First-principles data

transition-state theory on r2SCAN+rVV10 run on α-cristobalite SiO2(101) surface with 4.9 NH2 groups per nm², reaction aniline → NHPh* + H* (by N-H scission, opening one of the surface's Si-O bonds), 1.63 nm² supercell, gas pressure 10 Pa (remark: this method missed its lab check on sticking probabilities; the product can fall back, so it assumes a further step that takes 1 s; the slab has a lower form; the surface is metastable, as it has a lower form; with estimated vibrations) finished: log10(net TOF / s⁻¹) at 150 °C, without competing reactions = -22.5, log10(net TOF / s⁻¹) at 250 °C, without competing reactions = -20.9, log10(net TOF / s⁻¹) at 350 °C, without competing reactions = -19.9, log10(net TOF / s⁻¹) at 450 °C, without competing reactions = -19.1
transition-state theory on optB88-vdW//r2SCAN+rVV10 run on bare (0001) face of ruthenium, reaction HfCp(OMe)3 → C8H13HfO3* + H* (by C-H scission; HfCp(OMe)3 = (cyclopentadienyl)trimethoxohafnium) at a full inhibitor layer of aniline (bound by aniline → C6H6N* + ½ H2; 1.9 per nm²), 1.57 nm² supercell, gas pressure 10 Pa (remark: not checked against measurements; assumes that the H is carried off; with estimated vibrations) finished: log10(net TOF / s⁻¹) at 150 °C, without competing reactions = 0.0, log10(net TOF / s⁻¹) at 250 °C, without competing reactions = -1.2, log10(net TOF / s⁻¹) at 350 °C, without competing reactions = -1.9
transition-state theory on rev-vdW-DF2//r2SCAN+rVV10 run on β-Si3N4(0001) with 6.0 OH/nm² and 6.0 NH/nm², reaction O-H* + HfI4 → O-HfI3* + HI, 1.50 nm² supercell, gas pressure 10 Pa (remark: this method missed its lab check on sticking probabilities; a lower path may exist; includes a surface proton's move; the slab has a lower form) finished: log10(net TOF / s⁻¹) at 150 °C, without competing reactions = -3.3, log10(net TOF / s⁻¹) at 250 °C, without competing reactions = -2.8, log10(net TOF / s⁻¹) at 350 °C, without competing reactions = -2.6, log10(net TOF / s⁻¹) at 450 °C, without competing reactions = -2.3
transition-state theory on optB88-vdW//r2SCAN+rVV10 run on bare (110) face of tungsten, reaction Hf(MeCp)2Me(OMe) → Hf(MeCp)2(OMe)* + Me* (Hf(MeCp)2Me(OMe) = methoxo(methyl)bis(methylcyclopentadienyl)hafnium) at a full inhibitor layer of butylphosphonic acid (bound by BuPO3H2 → PC4H10O3* + ½ H2; 5.4 per nm²), less one molecule per cell,, 1.48 nm² supercell, gas pressure 10 Pa (remark: not checked against measurements; from a constrained structure, not a true saddle; the final products' energy is unknown; the inhibitors move aside, over an unknown barrier; the reference layer relaxed to a lower form; with estimated vibrations) finished: log10(net TOF / s⁻¹) at 150 °C, without competing reactions = -72.6, log10(net TOF / s⁻¹) at 250 °C, without competing reactions = -59.7, log10(net TOF / s⁻¹) at 350 °C, without competing reactions = -51.0